When an In atom (with a share of the trapped electrons; neighbours O at 2.18, 2.18, 2.28 and 2.34 Å; nearest metal In at 3.16 Å; 2.04 Å from the defect) at an O vacancy (charge 0; the missing O was bonded to 3 In and 1 Zn; nearest metals In at 2.0 Å, Zn at 2.4 Å, In at 2.5 Å, In at 2.5 Å and In at 3.0 Å) in amorphous In-Ga-Zn-O (In:Ga:Zn = 1:3:6) is calculated with LAK on r2SCAN geometries (remark: such values missed their lab check, which had only other elements; a learned potential made the glass; it may ionize in a larger cell; the sign means little, as η is near 1), the ¹¹⁵In NMR quadrupolar coupling parameter C_Q is 185 MHz and the asymmetry parameter η of the electric field gradient tensor is 0.92.

When an In atom (with a share of the trapped electrons; neighbours O at 2.09, 2.10, 2.21 and 2.29 Å; nearest metal In at 2.97 Å; 1.62 Å from the defect) at an O vacancy (charge 0; the missing O was bonded to 4 In; nearest metals In at 1.6 Å, In at 1.9 Å, In at 2.0 Å, In at 2.7 Å and In at 3.6 Å) in amorphous In-Ga-Zn-O (In:Ga:Zn = 4:1:1) is calculated with DFT-r2SCAN (remark: such values missed their lab check, which had only other elements; a learned potential made the glass), the ¹¹⁵In NMR quadrupolar coupling parameter C_Q is -186 MHz and the asymmetry parameter η of the electric field gradient tensor is 0.73.

We ran HSE06 on r2SCAN geometries on an In atom (bonded to 5 O; to 6 O without the defect; 2.65 Å from the defect) at interstitial H (charge +1; as a hydroxyl; nearest metals Ga at 2.3 Å, In at 2.7 Å, In at 2.7 Å, In at 2.9 Å and In at 2.9 Å) in amorphous In-Ga-Zn-O (In:Ga:Zn = 3:1:2) (remark: such values missed their lab check, which had only other elements; a learned potential made the glass; includes a lasting rearrangement of the glass) and found that its ¹¹⁵In NMR quadrupolar coupling parameter C_Q is 304 MHz.

When an In atom (bonded to 5 O; 3.67 Å from the defect) at an O vacancy holding one H (charge +1; as H on metal; the missing O was bonded to 1 In and 2 Ga; nearest metals Ga at 1.9 Å, Ga at 2.2 Å, In at 2.8 Å, In at 3.4 Å and In at 3.5 Å) in amorphous In-Ga-Zn-O (In:Ga:Zn = 3:1:1) is calculated with DFT-r2SCAN (remark: such values missed their lab check, which had only other elements; a learned potential made the glass), the ¹¹⁵In NMR quadrupolar coupling parameter C_Q is 67 MHz and the asymmetry parameter η of the electric field gradient tensor is 0.62.